r²SCAN with half a core hole gives an O atom (neighbours Ga at 1.87 Å (which has 4 O), In at 2.06 Å (4 O), Zn at 2.14 Å (4 O); 2.46 Å from the defect) at an O vacancy (charge +2; the missing O was bonded to 2 Ga and 1 Zn; nearest metals Zn at 1.7 Å, Ga at 2.6 Å, Ga at 2.8 Å, Ga at 3.6 Å and Ga at 3.7 Å) in low-density a-InGaZnO$_4$ model with ρ = 5.24 g·cm⁻³ (1 eV line broadening, absolute energy scale set by the measured peak of ZnO) (remark: not checked against measurements; a learned potential made the glass; includes a lasting rearrangement of the glass) a peak cross-section of the O K-edge absorption (1st of 2 peaks) of 1.26 Mb and a peak cross-section of the O K-edge absorption (2nd of 2 peaks) of 0.50 Mb.